crystal & system & method & remark & result \\
\hline
SiCl4 adsorbed on bare Ge(100), with buckled dimers (p(2×2)) & coverage 0.78 per nm², reacted: split into SiCl3 (on Ge) and Cl (on Ge), 1 Si-Cl bond opened & RPBE-D3//r2SCAN+rVV10 & the same calculation in r2SCAN+rVV10 missed its lab check; other products may be lower & reactive adsorption energy from the gas (negative if exothermic) -1.49 eV \\
H$_2$O adsorbed at the bare (001) facet of anatase-phase TiO$_2$ & coverage 0.78 per nm², reacted: split into OH (on Ti) and H (on O), 1 O-H bond opened & RPBE-D3//r2SCAN+rVV10 & not checked against measurements; the real surface's reconstruction is left out & reactive adsorption energy from the gas (negative if exothermic) -1.75 eV \\
SiH2 adsorbed on bare Ru(0001) & coverage 0.99 per nm², reacted: split into SiH (on Ru) and H (on Ru), 1 Si-H bond opened & RPBE & the same calculation in r2SCAN+rVV10 missed its lab check; other products may be lower & reactive adsorption energy from the gas (negative if exothermic) -4.25 eV \\
SiH4 adsorbed on bare Cu(100) & coverage 0.99 per nm², reacted: split into SiH2 (on Cu) and 2 × H (on Cu), 2 Si-H bonds opened & r2SCAN+rVV10 & this method missed its lab check; other products may be lower & reactive adsorption energy from the gas (negative if exothermic) -0.91 eV \\
atomic O adsorbed on diamond(100)-(2×1), with one H on each dimer atom & coverage 0.99 per nm², reacted: OH (with H from the surface, on C) & ωB97M-V//r2SCAN+rVV10 & not checked against measurements & reactive adsorption energy from the gas (negative if exothermic) -4.53 eV; reactive adsorption energy (against half a free O2 molecule) -1.86 eV \\
CF$_3$COOH-adsorbed hydroxylated m-HfO$_2$ (-111) surface, 2.3 bridging and 2.3 terminal OH groups/nm² & coverage 0.76 per nm², reacted: split into C2O2F3 (on Hf) and H (on O), 1 O-H bond opened & HSE06-D3//r2SCAN+rVV10 & not checked against measurements; other products may be lower & reactive adsorption energy from the gas (negative if exothermic) -2.57 eV \\
PCl3 adsorbed on bare Rh(111) & coverage 1.01 per nm², reacted: split into P (on Rh) and 3 × Cl (on Rh), 3 P-Cl bonds opened & rev-vdW-DF2 & the same calculation in r2SCAN+rVV10 missed its lab check; other products may be lower & reactive adsorption energy from the gas (negative if exothermic) -5.40 eV \\
MoO$_2$Cl$_2$ adsorbed on H-terminated Si(111), with one H on each top Si atom & coverage 0.87 per nm², reacted: split into MoOCl2 (on H and Si) and O (on Si), 1 Mo-O bond opened & r2SCAN+rVV10 & not checked against measurements; other products may be lower & reactive adsorption energy from the gas (negative if exothermic) -0.43 eV \\
SiH$_4$ on Pt(111) precovered with 0.25 ML O in fcc sites, (2×2) cell & coverage 0.94 per nm², reacted: split into SiH (on O and Pt) and 3 × H (on Pt), 3 Si-H bonds opened & rev-vdW-DF2 & not checked against measurements; other products may be lower & reactive adsorption energy from the gas (negative if exothermic) -3.50 eV \\
BCl$_3$ adsorbed on hydroxylated wurtzite ZnO(10-10), with 3.0 terminal OH, 3.0 bridging OH and 3.0 H$_2$O per nm² & coverage 0.75 per nm², reacted: split into BOHCl2 (with OH from the surface, unbound) and Cl (on Zn), 1 B-Cl bond opened & HSE06-D3//r2SCAN+rVV10 & not checked against measurements; other products may be lower & reactive adsorption energy from the gas (negative if exothermic) -2.04 eV \\
3-hexyne adsorbed on amorphous SiO2 with 4.1 Si-CH3 per nm² & coverage 0.69 per nm², reacted: C7H13 (with CH3 from the surface, on Si) & HSE06-D3//r2SCAN+rVV10 & not checked against measurements; one small patch, and a learned potential made the glass; other products may be lower & reactive adsorption energy from the gas (negative if exothermic) -1.69 eV \\
MoCl$_5$ on the AlN(0001) surface with 3/4 ML NH$_2$ and 1/4 ML NH$_3$ on the top Al atoms & coverage 1.00 per nm², reacted: split into MoNH2Cl4 (with NH2 from the surface, unbound) and Cl (on Al), 1 Mo-Cl bond opened & HSE06-D3//r2SCAN+rVV10 & not checked against measurements; the slab has an unscreened polarization field; other products may be lower & reactive adsorption energy from the gas (negative if exothermic) -1.74 eV \\